Simulation summary

According to r2SCAN ΔSCF on r2SCAN+rVV10 geometries, a surface Zr atom (bonded to 6 O, and to N of the adsorbate; 1.5 Å below the adsorbate-free surface's top heavy atom; one of 2 alike) beside intact adsorbed HfCp(NMe2)3 on hydroxylated m-ZrO2(-111) slab with 4.5 bridge-bonded OH per nm² of surface (surface coverage 0.75 nm⁻²) (remark: its lab check passed, but had no case like this; partly dissociated, with a bond stretched by over 18%; at best metastable, as a reacted form is lower; a bond of the surface opens; less sure, as electrons probably drifted into a level that the hole pulls down; less sure for a transition metal in a compound) has a binding energy offset of the zirconium 3d5/2 photoemission peak from the substrate's own peak of -0.04 eV and a final-state component of the Zr 3d5/2 CLS (referenced to the substrate line) of -0.05 eV.
At the PBEsol ΔSCF on r2SCAN+rVV10 geometries level, a Zr atom (in C7H11NZr; bonded to N and 5 C, and to 3 O of the surface) of the adsorbed product of the step O-H* + O-Zr(C5H5)(NMe2)2* → (O)2Zr(C5H5)(NMe2)* + HNMe2 (earlier: ZrCp(NMe2)3 binds at O-H and loses NMe2 as HNMe2) on a-InGaZnO4 (6.9 OH/nm²) (surface coverage 0.86 nm⁻²) (remark: not checked against measurements; one small patch, and a learned potential made the glass; the surface is metastable, as it has a lower form; the product may have lower forms; less sure for a transition metal in a compound) shows a Zr 3d5/2 chemical shift relative to Zr bonded to 3 N and 5 C in gaseous cyclopentadienyltris(dimethylamido)zirconium of 0.71 eV.
At the HSE06 ΔSCF on r2SCAN+rVV10 geometries level, a Zr atom (in C7H11NZr; bonded to N and 5 C, and to 4 O of the surface) of the adsorbed product of the step O-H* + O-Zr(C5H5)(NMe2)2* → (O)2Zr(C5H5)(NMe2)* + HNMe2 (earlier: ZrCp(NMe2)3 binds at O-H and loses NMe2 as HNMe2) on (-111)-oriented monoclinic HfO2 after surface hydroxylation (2.3 × 10¹⁴ terminal and 2.3 × 10¹⁴ bridging OH groups/cm²) (surface coverage 0.76 nm⁻²) (remark: not checked against measurements; the product may have lower forms; less sure for a transition metal in a compound) shows a Zr 3d5/2 chemical shift relative to Zr bonded to 3 N and 5 C in gaseous cyclopentadienyltris(dimethylamido)zirconium of 0.48 eV.
According to r2SCAN ΔSCF on r2SCAN+rVV10 geometries, a Zr atom (in C8H25N4Zr; bonded to 4 N, and to O of the surface) of reacted Zr(NMe2)4 (turned into C8H25N4Zr (with H from the slab, on O)) on β-Si3N4(0001) with 6.0 OH and 6.0 NH per nm² (coverage 0.67 per nm²) (remark: not checked against measurements; the surface is metastable, as it has a lower form; other products may be lower; less sure for a transition metal in a compound) has a ΔBE(Zr 3d5/2) relative to Zr bonded to 4 N in gas-phase Zr(NMe2)4 of 1.11 eV, an initial-state part of the Zr 3d5/2 shift (relative to Zr bonded to 4 N in gaseous Zr(NMe2)4) of 1.91 eV and a final-state (screening) part of the Zr 3d5/2 shift (relative to Zr bonded to 4 N in gaseous Zr(NMe2)4) of -0.80 eV.